Q: What does DFT-r2SCAN give for the (100) facet of C3Li4 [C2/m, no. 12]?
A: The surface energy is 0.8 J/m².

Task: estimate the DFT-r2SCAN result for Ti5In [Cmmm].
Answer: bulk modulus B0 108 GPa

Task: estimate the DFT-r2SCAN result for the (10-1) facet of ordered Sc0.25Al0.75N [Cm, no. 8] (remark: from the mean of two faces 1.8 eV apart).
Answer: electron affinity Eea calculated with a semilocal XC functional 1.18 eV and semi-local DFT ionization potential (IP) 5.46 eV

Q: What does r2SCAN+rVV10 give for Ga4Sb2SnTe [P-4m2, no. 115]?
A: The cell volume per atom is 29 Å³ per atom.

Q: What does vdW-DF-cx give for O16P3SSb4 [Cm, no. 8]?
A: The formation energy per atom is -1.7 eV atom⁻¹.

Task: estimate the RPBE result for the (110) facet of MoNTa [P4/nmm, no. 129] (slab: large).
Answer: E_ads of CO (RPBE) -1.91 eV

Q: What does DFT-r2SCAN give for the (111) facet of Ge2Hf3 [P4/mbm, no. 127]?
A: The workfunction is 4.2 eV.

Task: estimate the DFT-r2SCAN result for Al5Cu5Sm2 [Pmmm, no. 47].
Answer: cell volume per atom 16 Å³ per atom

Task: estimate the QSGW result for HgCd2Te3 [Cc].
Answer: theoretical VBM–CBM gap 1.4 eV

Task: estimate the DFT-HSE06 result for oxyapatite O25P6Sr10.
Answer: formation energy per atom -3.0 eV atom⁻¹

Task: estimate the r2SCAN+rVV10 result for Li2Pd3Sn2 [R3m, no. 160].
Answer: crystal density 8.01 g/cm3, signed distance to the hull of all other phases (positive above) 18 meV per atom, cohesive energy of the solid 3.96 eV atom⁻¹ and electronic density of states at the Fermi level N(EF) 0.26 per eV per atom

Q: What does DFT-r2SCAN give for the (2-1-11) facet of Bi2O6Sr [P-31m, no. 162]?
A: The surface energy is 0.8 J/m².

Task: estimate the r2SCAN+rVV10 result for CuGa2Sc3 [P-3m1, no. 164].
Answer: elongation of the Wulff polyhedron 1.02, ECS flatness 1, area-weighted mean surface energy from the Wulff construction 1.582 J/m², 5 nm particle formation energy -0.327 eV atom⁻¹ and sphericity of the Wulff shape 0.96

Task: estimate the DFT-r2SCAN result for cadmium sulfate [Cmcm, no. 63].
Answer: theoretical VBM–CBM gap 3.8 eV

Q: What does DD-RSH-CAM with spin-orbit coupling give for Mg2O8Te3 [C2/c, no. 15]?
A: The theoretical VBM–CBM gap is 6.1 eV.

Q: What does r2SCAN+D4 give for ordered Sb2Te1.5Se1.5 [Cm, no. 8]?
A: The bulk modulus B0 is 29 GPa.

Task: estimate the DFT-HSE06 result for GaNSr [P4/nmm, no. 129].
Answer: formation energy per atom -0.6 eV atom⁻¹

Q: What does DFT-r2SCAN give for Hf4InRu5 [P4/mmm, no. 123]?
A: The theoretical VBM–CBM gap is 0.0 eV.

Q: What does RPBE give for the (0001) surface of Pd5AgSn3 [P63/mcm]?
A: The workfunction is 4.2 eV.

Q: What does r2SCAN+rVV10 give for smithsonite (zinc carbonate) [R-3c, no. 167]?
A: The rigidity modulus is 61 GPa and the elastic modulus (E) is 160 GPa.

Task: estimate the DFT-r2SCAN result for the (010) facet of IrO4Rh [Cmmm, no. 65].
Answer: workfunction 6.2 eV

Task: estimate the DFT-r2SCAN result for the (31-1) facet of CTaTi [C2/m, no. 12].
Answer: surface energy 2.4 J/m²

Q: What does r2SCANh give for Ag16HfO32Si7Zn8 [P1, no. 1]?
A: The crystal density is 6.18 g/cm3 and the signed distance to the hull of all other phases (positive above) is 34 meV per atom.

Q: What does DFT-r2SCAN give for a neutral vacant oxygen site in α-quartz germanium dioxide [P3_221, no. 154]?
A: The vacancy-induced Δμ_tot is 0.00 μB.